ordered LaGa0.25Al0.75 [Pmm2, no. 25] by r²SCAN -> elastic constant C44 15.3 GPa, elastic constant C55 2.2 GPa, elastic constant C66 48.1 GPa
Ga2Pt4Ni3 [C2/m, no. 12] by r²SCAN -> MFA critical temperature T_c 166 K, Weiss constant θ 147 K, energy width of the spin-wave spectrum 313 meV
Al2Pd9Sr [I41/amd, no. 141] by r²SCAN -> density of states at the Fermi level 0.38 per eV per atom
V3WP6O24 [P1, no. 1] by r2SCAN+U -> spin splitting between the valence band edges 1.06 eV, absolute difference between majority- and minority-spin CBM energies 0.73 eV
Al2Ag4Mg [I4/mmm, no. 139] by r²SCAN -> EFG tensor eigenvalue V_zz for Al -0.68 ×10²¹ V/m², η_Q(Al) 0.56, Al quadrupolar coupling constant C_Q (absolute value) 2.42 MHz, maximum aluminum nuclear quadrupole resonance (NQR) frequency 0.689 MHz
ZnNi5La12 [Immm, no. 71] by r²SCAN -> free-carrier plasma frequency 1.92 eV, rms band velocity at the Fermi level 2.15 ×10⁵ m/s, ρ_0 × λ 31.2 ×10⁻¹⁶ Ω m², ħω_p,min 1.86 eV, largest principal plasma frequency 2.00 eV, ρ_0λ along the best axis 29.4 ×10⁻¹⁶ Ω m²
MgAs2O6 [P-31m, no. 162] by r²SCAN -> electron DOS mass m_de 0.40 m_e, effective DOS N_c (T = 300 K) 6.3e+18 cm^-3, spacing of the two lowest CBs 1.92 eV, m_h 3.8 m_e, hole DOS effective mass 16 m_e, VB effective density of states at 300 K 1.5e+21 cm^-3
GaCa3N [Pm-3m, no. 221] by r²SCAN -> EFG tensor eigenvalue V_zz for Ca -9.01 ×10²¹ V/m², η_Q(Ca) 0.00, Ca quadrupolar coupling constant C_Q (absolute value) 8.89 MHz, maximum calcium nuclear quadrupole resonance (NQR) frequency 1.91 MHz, EFG tensor eigenvalue V_zz for Ga 0.00 ×10²¹ V/m², EFG tensor eigenvalue V_zz for N 0.00 ×10²¹ V/m²
Ta2CrO5N [Pc, no. 7] by r2SCAN+U -> electron effective mass at 7° from the normal to the ab plane 1.0 m_e, electron effective mass along the b axis 1.6 m_e, electron effective mass at 7° from the a axis 1.7 m_e
Au2InSn [Pm] by r²SCAN -> free-carrier plasma frequency 7.61 eV, rms band velocity at the Fermi level 12.1 ×10⁵ m/s, ρ_0 × λ 10.8 ×10⁻¹⁶ Ω m², ħω_p,min 6.96 eV, largest principal plasma frequency 8.26 eV, ρ_0λ along the best axis 9.39 ×10⁻¹⁶ Ω m²
Pd9Fe2Te [P4/mmm, no. 123] by r²SCAN -> EFG tensor eigenvalue V_zz for Fe -0.46 ×10²¹ V/m², η_Q(Fe) 0.00, EFG tensor eigenvalue V_zz for Te 10.3 ×10²¹ V/m², η_Q(Te) 0.00
SnCoSb [Pmn21, no. 31], 119Sn Mössbauer parameters by r²SCAN -> δ_IS (Sn, rel. to CaSnO3 or SnO2) 2.19 mm/s, Sn Mössbauer ΔE_Q 1.72 mm/s, EFG tensor eigenvalue V_zz for Sn -20.6 ×10²¹ V/m²
CaScSn [P4/nmm] by r²SCAN -> Sc quadrupolar coupling constant C_Q (absolute value) 4.19 MHz, maximum scandium nuclear quadrupole resonance (NQR) frequency 0.898 MHz, EFG tensor eigenvalue V_zz for Sn 2.06 ×10²¹ V/m², η_Q(Sn) 0.00
CaZrO3 [I4/mcm] by r²SCAN -> d_NN(Zr–O) 2.06 angstrom, d_NN(Ca–O) 2.48 angstrom
Sn2AuCa2 [C2/m, no. 12] by r²SCAN -> density of states at the Fermi level 0.29 per eV per atom
NiCoScP2 [I-4m2, no. 119] by r²SCAN -> rigidity modulus 92.9 GPa, Young modulus 236 GPa, Poisson's ratio ν 0.27, density ρ 5.83 g/cm^3, bulk modulus 169 GPa, universal anisotropy 0.19
Mn4FeRh5 [P4/mmm] by r²SCAN -> volume dependence of the magnetic moment, ∂ln m/∂ln V 0.30, bulk modulus 188 GPa
BaN4 [P-1, no. 2] by r²SCAN -> reflectance at 450 nm 31 %, reflectance at 550 nm 54 %, reflectance at 633 nm 54 %, reflectance at 650 nm 53 %
VKOF4 [P21/c, no. 14] by r²SCAN -> elastic constant C11 29.2 GPa, elastic constant C12 14.6 GPa, elastic constant C13 13.2 GPa, elastic constant C22 35.8 GPa, elastic constant C23 8.7 GPa, elastic constant C33 55.4 GPa
LaSnTe [I4/mmm] by r2SCAN+rVV10 -> unscreened Drude ħω_p 4.34 eV, smallest eigenvalue of the unscreened plasma frequency tensor 1.57 eV, energy of the lowest plasmon mode 14.60 eV, solar absorptance at zero transmittance 53 %, luminous transmittance T_lum for a 10 nm thin film 54 %, width of the energy range where the principal components of Re ε differ in sign 0.21 eV
C13H6F5NO2 [P-1, no. 2] by r2SCAN+rVV10 -> atomic volume 9.9 Å^3/atom
NpLa3Tl4S8 [R-3m, no. 166] by r2SCAN+rVV10 -> energy above the hull (EAH) 13 meV/atom, cohesion energy 4.90 eV atom⁻¹, density ρ 6.31 g/cm^3, E_form (SOC) -1.623 eV atom⁻¹
Zn3Ag [Imm2, no. 44] by r²SCAN -> width of the energy range where the principal components of Re ε differ in sign 0.00 eV, mean imaginary part of the interband dielectric function from 800 to 2500 nm 14
GaInZnS4 [I-4, no. 82] by GW (G0W0 from r2SCAN) -> computed direct band gap 3.47 eV, QP renormalization factor Z_VBM 0.77, renormalisation factor Z at the conduction-band minimum 0.80, computed E_g^SOC 3.45 eV, computed smallest same-k valence-to-conduction gap with SOC 3.45 eV